AgTe3 (space group Im-3m), cell and coordinates from the r²SCAN meta-GGA by DFT (r2SCAN) (remark: without dispersion, so weakly bound layers or chains may lie too far apart; the lattice has imaginary phonons at 295 K in one or more functionals) => G/A (ballistic) across (001) 0.518 ×10¹⁵ S/m², G/A (ballistic) across (110) 0.619 ×10¹⁵ S/m², G/A (ballistic) across (111) 0.679 ×10¹⁵ S/m²
epsilon-Ti2N, cell and coordinates from the r²SCAN meta-GGA by DFT (r2SCAN) => G/A (ballistic) across (001) 0.818 ×10¹⁵ S/m², G/A (ballistic) across (100) 0.427 ×10¹⁵ S/m², G/A (ballistic) across (110) 0.423 ×10¹⁵ S/m², G/A (ballistic) across (101) 0.739 ×10¹⁵ S/m², G/A (ballistic) across (111) 0.691 ×10¹⁵ S/m²
Mo3NiB3 (space group Cmcm), r2SCAN structure, axes a < b < c by hybrid DFT (HSE06) => G/A (ballistic) across (001) 0.473 ×10¹⁵ S/m², G/A (ballistic) across (100) 0.469 ×10¹⁵ S/m², G/A (ballistic) across (010) 0.515 ×10¹⁵ S/m², G/A (ballistic) across (110) 0.486 ×10¹⁵ S/m², G/A (ballistic) across (101) 0.474 ×10¹⁵ S/m², G/A (ballistic) across (011) 0.524 ×10¹⁵ S/m²
B1 ZrN, cell and coordinates from the r²SCAN meta-GGA by hybrid DFT (HSE06) => G/A (ballistic) across (001) 1.05 ×10¹⁵ S/m², G/A (ballistic) across (110) 1.13 ×10¹⁵ S/m², G/A (ballistic) across (111) 1.16 ×10¹⁵ S/m²
Y2AlGe3 (space group Pnma), r2SCAN structure, axes b < a < c by DFT (PBEsol) => G/A (ballistic) across (001) 0.190 ×10¹⁵ S/m², G/A (ballistic) across (100) 0.382 ×10¹⁵ S/m², G/A (ballistic) across (010) 0.204 ×10¹⁵ S/m², G/A (ballistic) across (110) 0.286 ×10¹⁵ S/m², G/A (ballistic) across (101) 0.364 ×10¹⁵ S/m², G/A (ballistic) across (011) 0.203 ×10¹⁵ S/m²
C49-TiSi2 by hybrid DFT (HSE06) (remark: not checked against measurements) => G/A (ballistic) across (111) 0.366 ×10¹⁵ S/m², ⟨G/A⟩ in the ballistic limit, averaged over all plane normals 0.321 ×10¹⁵ S/m²
alpha-HfSb2, at the r2SCAN equilibrium geometry, lattice constants ordered c < a < b by hybrid DFT (HSE06) => G/A (ballistic) across (001) 0.0837 ×10¹⁵ S/m², G/A (ballistic) across (100) 0.0629 ×10¹⁵ S/m², G/A (ballistic) across (010) 0.0925 ×10¹⁵ S/m², G/A (ballistic) across (110) 0.0732 ×10¹⁵ S/m², G/A (ballistic) across (101) 0.0822 ×10¹⁵ S/m², G/A (ballistic) across (011) 0.0859 ×10¹⁵ S/m²
La4C2Cl5 (space group Immm), r2SCAN structure, axes a < b < c by DFT (r2SCAN) (remark: without dispersion, so weakly bound layers or chains may lie too far apart) => G/A (ballistic) across (001) 0.0105 ×10¹⁵ S/m², G/A (ballistic) across (100) 0.213 ×10¹⁵ S/m², G/A (ballistic) across (010) 0.0631 ×10¹⁵ S/m², G/A (ballistic) across (110) 0.191 ×10¹⁵ S/m², G/A (ballistic) across (101) 0.208 ×10¹⁵ S/m², G/A (ballistic) across (011) 0.0576 ×10¹⁵ S/m²
Sc3RuC4 (space group Immm), structure optimized with r2SCAN, axes chosen so that c > b > a by hybrid DFT (HSE06) (remark: the lattice has imaginary phonons at 295 K in one or more functionals) => G/A (ballistic) across (001) 0.111 ×10¹⁵ S/m², G/A (ballistic) across (100) 0.379 ×10¹⁵ S/m², G/A (ballistic) across (010) 0.373 ×10¹⁵ S/m², G/A (ballistic) across (110) 0.342 ×10¹⁵ S/m², G/A (ballistic) across (101) 0.368 ×10¹⁵ S/m², G/A (ballistic) across (011) 0.354 ×10¹⁵ S/m²
potassium graphite (KC8), structure optimized with r2SCAN, axes chosen so that c > b > a by hybrid DFT (HSE06) => G/A (ballistic) across (111) 0.437 ×10¹⁵ S/m²
Au2Bi (space group Fd-3m), r2SCAN structure by LAK => G/A (ballistic) across (001) 0.337 ×10¹⁵ S/m², G/A (ballistic) across (110) 0.351 ×10¹⁵ S/m², G/A (ballistic) across (111) 0.348 ×10¹⁵ S/m²
Mo3CoB3 (space group Cmcm), structure optimized with r2SCAN, axes chosen so that c > b > a by DFT (PBEsol) => G/A (ballistic) across (111) 0.498 ×10¹⁵ S/m²
Zr3AlN (space group Cmcm), r2SCAN-relaxed structure, a < c < b by r2SCAN + SOC => G/A (ballistic) across (001) 0.396 ×10¹⁵ S/m², G/A (ballistic) across (100) 0.707 ×10¹⁵ S/m², G/A (ballistic) across (010) 0.219 ×10¹⁵ S/m², G/A (ballistic) across (110) 0.681 ×10¹⁵ S/m², G/A (ballistic) across (101) 0.675 ×10¹⁵ S/m², G/A (ballistic) across (011) 0.353 ×10¹⁵ S/m²
CaPdIn (space group Pnma), after r2SCAN structural relaxation, unit cell with b < a < c by hybrid DFT (HSE06) => G/A (ballistic) across (111) 0.515 ×10¹⁵ S/m²
β-LiAg (space group Pm-3m), cell and coordinates from the r²SCAN meta-GGA by r2SCAN + SOC => G/A (ballistic) across (001) 0.758 ×10¹⁵ S/m², G/A (ballistic) across (110) 0.733 ×10¹⁵ S/m², G/A (ballistic) across (111) 0.793 ×10¹⁵ S/m²
Mg5In2 (space group Ibam), r2SCAN structure, axes c < a < b by hybrid DFT (HSE06) => G/A (ballistic) across (111) 0.460 ×10¹⁵ S/m²